formula; symmetry; functional; result
hexagonal Cu3GeTa2; No. 194; r2SCAN; "absolute value of eQV_zz/h at the copper nucleus 12.4 MHz; highest nuclear quadrupole resonance frequency of copper 6.54 MHz; principal EFG component Vzz at the Ge site 3.49 ×10²¹ V/m²; Ge quadrupolar asymmetry parameter ηQ 0.00; absolute value of eQV_zz/h at the germanium nucleus 16.5 MHz; highest nuclear quadrupole resonance frequency of germanium 2.75 MHz"
monoclinic BaBeNpS4; No. 11; r2SCAN; "absolute value of eQV_zz/h at the beryllium nucleus 0.032 MHz; highest nuclear quadrupole resonance frequency of beryllium 0.017 MHz"
SrLa2Te3; P-3m1; r2SCAN+rVV10; "absolute value of eQV_zz/h at the lanthanum nucleus 0.311 MHz; highest nuclear quadrupole resonance frequency of lanthanum 0.067 MHz"
orthorhombic HfIr2Zr; No. 63; r2SCAN; "absolute value of eQV_zz/h at the zirconium nucleus 14.1 MHz; highest nuclear quadrupole resonance frequency of zirconium 4.12 MHz"
orthorhombic BaSe3Zr; No. 62; r2SCAN+rVV10; "absolute value of eQV_zz/h at the zirconium nucleus 16.2 MHz; highest nuclear quadrupole resonance frequency of zirconium 4.67 MHz"
triclinic Cl6IMoSe6; No. 2; r2SCAN+U+rVV10; "absolute value of eQV_zz/h at the iodine nucleus 2326 MHz; highest nuclear quadrupole resonance frequency of iodine 698 MHz"
monoclinic EuGe2Na4Te6; No. 5; r2SCAN+rVV10; "absolute value of eQV_zz/h at the germanium nucleus 21.2 MHz; highest nuclear quadrupole resonance frequency of germanium 3.53 MHz"
tetragonal Al2S4Zn; No. 82; r2SCAN; "absolute value of eQV_zz/h at the sulfur nucleus 12.9 MHz; highest nuclear quadrupole resonance frequency of sulfur 6.48 MHz"
triclinic F8In2Ta; No. 2; r2SCAN+rVV10; "absolute value of eQV_zz/h at the tantalum nucleus 1114 MHz; highest nuclear quadrupole resonance frequency of tantalum 223 MHz"
monoclinic Ba3O9V2Zr; No. 5; r2SCAN+U; "absolute value of eQV_zz/h at the vanadium nucleus 3.55 MHz; highest nuclear quadrupole resonance frequency of vanadium 0.755 MHz"
CsPdAlF6; Pnma; r2SCAN; "absolute value of eQV_zz/h at the aluminum nucleus 4.44 MHz; highest nuclear quadrupole resonance frequency of aluminum 1.33 MHz"
HfZr3Cu2; P4/mmm; r2SCAN; "absolute value of eQV_zz/h at the copper nucleus 6.32 MHz; highest nuclear quadrupole resonance frequency of copper 3.16 MHz"